crystal, space group, method, result
K2ScHBr6, P-1, r2SCAN+rVV10, closest H–Br contact distance 1.71 angstrom; closest Sc–Br contact distance 2.59 angstrom; closest K–Br contact distance 3.23 angstrom
Hf2Ru5InB2, P4/mbm, r²SCAN, closest Ru–B contact distance 2.18 angstrom; closest Hf–B contact distance 2.70 angstrom; closest Ru–In contact distance 2.70 angstrom
RbTlCdBr6, P312, r2SCAN+rVV10, closest Cd–Br contact distance 2.77 angstrom; closest Tl–Br contact distance 2.77 angstrom; closest Rb–Br contact distance 3.36 angstrom
Ca8Rh2Au3, Cmmm, r²SCAN, closest Ca–Rh contact distance 2.97 angstrom; closest Ca–Au contact distance 3.09 angstrom
YbCoH3, Pm-3m, r²SCAN, closest Co–H contact distance 1.75 angstrom; closest Yb–H contact distance 2.48 angstrom
Th2OsI2, R-3m, r2SCAN+rVV10, closest Th–Os contact distance 2.85 angstrom; closest Th–I contact distance 3.34 angstrom
Ca2RhO4, I4_1/acd, r²SCAN, closest Rh–O contact distance 1.94 angstrom; closest Ca–O contact distance 2.27 angstrom
FeRuRh3, P21/m, r²SCAN, closest Ru–Ru contact distance 2.61 angstrom; closest Fe–Ru contact distance 2.62 angstrom; closest Fe–Rh contact distance 2.64 angstrom; closest Rh–Rh contact distance 2.64 angstrom; closest Ru–Rh contact distance 2.64 angstrom